{"compound": "amorphous phase of In-Ga-Zn-O with 3:1:1 cation stoichiometry", "system": "In atom (with a share of the trapped electrons; neighbours O at 2.08, 2.14 and 2.17 Å; nearest metal In at 2.93 Å; 5.39 Å from the defect) at interstitial H (charge -1; as a hydroxyl; nearest metals Ga at 2.5 Å, In at 2.6 Å, In at 2.6 Å, Ga at 2.6 Å and In at 3.1 Å)", "method": "r2SCAN meta-GGA", "remark": "such values missed their lab check, which had only other elements; a learned potential made the glass; metals trap two of the electrons, and in HSE06 such forms are almost never as stable as charge +1", "¹¹⁵In quadrupolar coupling constant C_Q [MHz]": -250, "EFG tensor asymmetry": 0.48}